Compound & Space group & System & Theory & Remark & Result \\
\hline
Y₂Cu₃GaGe₄ & P4̄m2 & Ge_{Cu}⁰ center (4-fold site), 30-site supercell, all Δμ = 0 relative to the elemental phases & rev-vdW-DF2 & doubtful: it includes the strain energy of another functional's geometry & defect formation energy 2.08 eV \\
SnGe₃O₈ & P2/m & Ga_{Sn} center, site fraction 1/4 & r²SCAN+D3(BJ) & - & calculated largest spacing between adjacent energy levels near the Fermi level 2.386 eV; calculated gap between the highest occupied and lowest unoccupied levels 0.000 eV \\
HfNb3C4 & Cmmm & Ti substituting for Nb (site 1 of 2), 1 in 12 & r²SCAN+D3(BJ) & - & ΔE_sub -0.76 eV \\
KNaC₂ & Pnma & - & HSE06 & - & calculated band gap E_g 5.49 eV \\
CsNa₂P & Pmmn & Naᵢ⁰ center, 32-atom simulation cell & r2SCAN & - & maximum displacement of a host atom from its unrelaxed position 0.677 angstrom \\
BaPdAs & - & (112̄0)-oriented slab, approximately 9 Å thick, with Ni on the outermost Pd sites & PBEsol & - & N(E) within ~0.2 eV of E_F 0.951 states/eV per atom \\
Be₈Se₅O₃ & Cm & - & PBEsol & doubtful: the cell and its end members may not have kept one structure & BeO–BeSe mixing energy (P63mc endmembers as reference) 287.4 meV/atom \\
Ca₂YAu₃ & Cmmm & Y_{Ca}⁰ center, 24-site supercell, all Δμ = 0 relative to the elemental phases & vdW-DF2 & doubtful: it includes the strain energy of another functional's geometry & defect formation energy 0.07 eV \\